Calculated properties

CaMnFeF6 [P42nm] / r2SCAN+U / per-atom electron population of the occupied Mn(3d) states 5.1 / occupied Mn 3d band center relative to the valence band maximum -2.68 eV / per-atom electron population of the occupied Fe(3d) states 6.1 / occupied Fe 3d band center relative to the valence band maximum -3.36 eV / per-atom electron population of the occupied F(2p) states 5.8 / occupied F 2p band center relative to the valence band maximum -5.20 eV
cubic BaAuGe [#198] / r²SCAN / per-atom electron population of the occupied Ge(4p) states 3.6 / occupied Ge 4p band centre relative to E_F -2.43 eV
monoclinic CuNpSe₂ [#14] / r²SCAN / per-atom electron population of the occupied Cu(3d) states 9.8 / occupied Cu 3d band center relative to the valence band maximum -2.60 eV / per-atom electron population of the occupied Np(6d) states 2.0 / per-atom electron population of the occupied Np(5f) states 4.2 / occupied Np 5f band center relative to the valence band maximum -0.75 eV / per-atom electron population of the occupied Se(4p) states 4.6
orthorhombic Ag₇Zn₅Sn [#44] / r²SCAN / per-atom electron population of the occupied Ag(4d) states 9.9 / occupied Ag 4d band centre relative to E_F -5.10 eV / per-atom electron population of the occupied Zn(3d) states 10 / occupied Zn 3d band centre relative to E_F -7.83 eV / per-atom electron population of the occupied Sn(5s) states 1.9 / occupied Sn 5s band centre relative to E_F -6.78 eV
tetragonal La₄CoRu₃Si₄ [#115] / r²SCAN / per-atom electron population of the occupied La(5d) states 2.3 / occupied La 5d band centre relative to E_F -1.96 eV / per-atom electron population of the occupied La(4f) states 0.2 / occupied La 4f band centre relative to E_F -1.78 eV / per-atom electron population of the occupied Co(3d) states 7.9 / occupied Co 3d band centre relative to E_F -1.76 eV
monoclinic Ba₃Cu₄Si₂ [#12] / r²SCAN / per-atom electron population of the occupied Ba(5p) states 6.0 / occupied Ba 5p band centre relative to E_F -14.17 eV / per-atom electron population of the occupied Cu(3d) states 9.8 / occupied Cu 3d band centre relative to E_F -3.31 eV / per-atom electron population of the occupied Si(3p) states 3.9 / occupied Si 3p band centre relative to E_F -2.70 eV
trigonal RbTlVI₆ [#149] / r2SCAN+U+rVV10 / per-atom electron population of the occupied Rb(4p) states 6.0 / occupied Rb 4p band center relative to the valence band maximum -10.40 eV / per-atom electron population of the occupied Tl(6s) states 1.4 / occupied Tl 6s band center relative to the valence band maximum -5.98 eV / per-atom electron population of the occupied Tl(6p) states 1.5 / per-atom electron population of the occupied V(3d) states 3.7
tetragonal Pd₇Bi₂SbAs₂ [#139] / r²SCAN / per-atom electron population of the occupied Pd(4d) states 9.3 / occupied Pd 4d band centre relative to E_F -3.44 eV / per-atom electron population of the occupied Bi(6s) states 1.8 / occupied Bi 6s band centre relative to E_F -10.95 eV / per-atom electron population of the occupied Bi(6p) states 3.0 / occupied Bi 6p band centre relative to E_F -3.04 eV
orthorhombic PdPtGa [#62] / r²SCAN / per-atom electron population of the occupied Ga(4p) states 2.1 / occupied Ga 4p band centre relative to E_F -4.39 eV
monoclinic BaCu₂Sb₂ [#12] / r²SCAN / per-atom electron population of the occupied Ba(5p) states 6.0 / occupied Ba 5p band centre relative to E_F -13.88 eV / per-atom electron population of the occupied Cu(3d) states 9.8 / occupied Cu 3d band centre relative to E_F -3.21 eV / per-atom electron population of the occupied Sb(5s) states 1.8 / occupied Sb 5s band centre relative to E_F -9.61 eV
orthorhombic Ti₃NbO₈ [#36] / r2SCAN+U / per-atom electron population of the occupied Ti(3d) states 1.9 / occupied Ti 3d band center relative to the valence band maximum -5.31 eV / per-atom electron population of the occupied Nb(4d) states 2.5 / occupied Nb 4d band center relative to the valence band maximum -6.52 eV / per-atom electron population of the occupied O(2p) states 4.9 / occupied O 2p band center relative to the valence band maximum -5.10 eV
RbMnCmWO6 [P21] / r2SCAN+U / Cm 5f electron count per atom (filled states) 7.1 / occupied Cm 5f band center relative to the VBM -1.59 eV / per-atom electron population of the occupied W(5d) states 3.0 / occupied W 5d band center relative to the valence band maximum -5.46 eV / per-atom electron population of the occupied O(2p) states 5.0 / occupied O 2p band center relative to the valence band maximum -3.66 eV
monoclinic C₁₂H₁₆Br₂ [#14] / r2SCAN+rVV10 / per-atom electron population of the occupied C(2p) states 3.2 / per-atom electron population of the occupied H(1s) states 0.7 / occupied H 1s band center relative to the valence band maximum -5.05 eV / per-atom electron population of the occupied Br(4p) states 5.2 / occupied Br 4p band center relative to the valence band maximum -1.99 eV
Tl2U2ZrSe6 [C2/m] / r2SCAN+rVV10 / per-atom electron population of the occupied Tl(6s) states 1.9 / occupied Tl 6s band centre relative to E_F -5.69 eV / per-atom electron population of the occupied Tl(6p) states 0.9 / per-atom electron population of the occupied U(6d) states 2.1 / per-atom electron population of the occupied U(5f) states 3.1 / occupied U 5f band centre relative to E_F -0.69 eV
triclinic C₅H₆AgClN₂O₄ [#2] / r2SCAN+rVV10 / per-atom electron population of the occupied Ag(4d) states 9.8 / occupied Ag 4d band center relative to the valence band maximum -2.06 eV / per-atom electron population of the occupied C(2p) states 2.8 / occupied C 2p band center relative to the valence band maximum -5.68 eV / per-atom electron population of the occupied O(2p) states 4.7 / occupied O 2p band center relative to the valence band maximum -4.31 eV
tetragonal TmRu₂Ge₂ [#139] / r²SCAN / per-atom electron population of the occupied Tm(5d) states 1.9 / occupied Tm 5d band centre relative to E_F -2.77 eV / per-atom electron population of the occupied Ru(4d) states 7.5 / occupied Ru 4d band centre relative to E_F -2.27 eV / per-atom electron population of the occupied Ge(4s) states 1.3 / occupied Ge 4s band centre relative to E_F -9.41 eV
orthorhombic Mg₆Pt₂Au [#71] / r²SCAN / per-atom electron population of the occupied Pt(5d) states 9.6 / occupied Pt 5d band centre relative to E_F -3.30 eV / per-atom electron population of the occupied Au(5d) states 9.9 / occupied Au 5d band centre relative to E_F -5.27 eV
rhombohedral Ru₃Se₈ [#148] / r²SCAN / per-atom electron population of the occupied Ru(4d) states 7.1 / occupied Ru 4d band centre relative to E_F -2.21 eV / per-atom electron population of the occupied Se(4p) states 4.1 / occupied Se 4p band centre relative to E_F -3.82 eV
tetragonal Sc₄FeIr₃ [#139] / r²SCAN / per-atom electron population of the occupied Sc(3d) states 1.9 / occupied Sc 3d band centre relative to E_F -2.52 eV / per-atom electron population of the occupied Fe(3d) states 6.8 / occupied Fe 3d band centre relative to E_F -1.93 eV / per-atom electron population of the occupied Ir(5d) states 8.1 / occupied Ir 5d band centre relative to E_F -2.94 eV
triclinic C₂₀H₁₄CuO₁₀ [#2] / r2SCAN+rVV10 / per-atom electron population of the occupied O(2p) states 4.6 / occupied O 2p band center relative to the valence band maximum -4.54 eV
GdCuO3 [R-3c] / r²SCAN / per-atom electron population of the occupied O(2p) states 4.9 / occupied O 2p band center relative to the valence band maximum -3.01 eV
tetragonal CaLa₃Zn₄ [#123] / r²SCAN / per-atom electron population of the occupied La(5d) states 2.8 / occupied La 5d band centre relative to E_F -1.62 eV / per-atom electron population of the occupied La(4f) states 0.2 / occupied La 4f band centre relative to E_F -0.91 eV / per-atom electron population of the occupied Zn(3d) states 10 / occupied Zn 3d band centre relative to E_F -7.22 eV
tetragonal Sr₂CaCu₂ [#127] / r²SCAN / per-atom electron population of the occupied Cu(3d) states 9.9 / occupied Cu 3d band centre relative to E_F -2.82 eV
tetragonal Y₅GaAl₂ [#140] / r²SCAN / per-atom electron population of the occupied Al(3p) states 2.5 / occupied Al 3p band centre relative to E_F -1.66 eV